First-principles data

r2SCAN's harmonic phonons gives Ca2Si5N8 in Cc a zero-point shift of the gap at a fixed lattice, with r2SCAN's phonons of -451 meV and a shift of the gap at 300 K at a fixed lattice, with r2SCAN's phonons of -537 meV.
r2SCAN's harmonic phonons gives Bi₂SiO₅ in Cmc2₁ a zero-point shift of the gap at a fixed lattice, with r2SCAN's phonons of -362 meV and a shift of the gap at 300 K at a fixed lattice, with r2SCAN's phonons of -464 meV.
r2SCAN's harmonic phonons predicts that defect chalcopyrite ZnGa₂Se₄ in I4̄ has a zero-point shift of the gap at a fixed lattice, with r2SCAN's phonons of -75 meV and a shift of the gap at 300 K at a fixed lattice, with r2SCAN's phonons of -195 meV.
r2SCAN's harmonic phonons predicts that zinc-blende LiF in F4̄3m has a zero-point shift of the gap at a fixed lattice, with r2SCAN's phonons of -977 meV and a shift of the gap at 300 K at a fixed lattice, with r2SCAN's phonons of -1229 meV.
r2SCAN's harmonic phonons predicts that CaWO4 in I41/a has a zero-point shift of the gap at a fixed lattice, with r2SCAN's phonons of -689 meV and a shift of the gap at 300 K at a fixed lattice, with r2SCAN's phonons of -850 meV.
r2SCAN's harmonic phonons predicts that AlAsO₄ in I4̄ has a zero-point shift of the gap at a fixed lattice, with r2SCAN's phonons of -852 meV and a shift of the gap at 300 K at a fixed lattice, with r2SCAN's phonons of -1195 meV.
r2SCAN's harmonic phonons predicts that sapphire (Al₂O₃) has a zero-point shift of the gap at a fixed lattice, with r2SCAN's phonons of -719 meV and a shift of the gap at 300 K at a fixed lattice, with r2SCAN's phonons of -787 meV.
r2SCAN's harmonic phonons predicts that chalcopyrite MgSnP₂ has a zero-point shift of the gap at a fixed lattice, with r2SCAN's phonons of -78 meV and a shift of the gap at 300 K at a fixed lattice, with r2SCAN's phonons of -181 meV.